Computed values

DFT-PBE run on Ta2TiCN2 (space group No. 8) finished: cell volume per atom = 11.4 Å³ per atom
SCAN run on WMoO6 (space group No. 123) finished: computed energy band gap = 0.17 eV
DFT-PBEsol run on BaTiO2Te (space group I4mm) finished: DOS within ~0.2 eV of E_F = 0.302 states/eV per atom
DFT-PBEsol run on B13P2 (space group No. 166), pressure: 8 GPa finished: computed energy band gap = 0.00 eV